Computed values

r2SCAN ΔSCF on r2SCAN+rVV10 geometries gives a C atom (in C5H9N2, which has no bond to the surface; bonded to H and 2 N) of reacted 1,3-dimethylimidazol-2-ylidene (turned into C5H9N2 (with H from the slab, with no bond to the surface)) on α-cristobalite SiO2(101) slab with single (Q3) silanols at a coverage of 4.9 nm⁻² (at a coverage of 0.61/nm²) (remark: its lab check passed, but had no case like this; other products may be lower) a core-level C 1s binding energy (from the vacuum level of the adsorbate-free surface, calibrated to one measured line) of 292.99 eV. RPBE ΔSCF on r2SCAN+rVV10 geometries predicts that a C atom (bonded to H and 2 C, and to 3 Mo of the surface) of intact adsorbed HfCp2Me2 on clean (110) surface of molybdenum (at a coverage of 0.89/nm²) (remark: its lab check passed, but had no case like this; partly dissociated, with a bond stretched by over 18%; at best metastable, as a reacted form is lower) has a core-level C 1s binding energy (from the Fermi level, calibrated to one measured line) of 284.89 eV.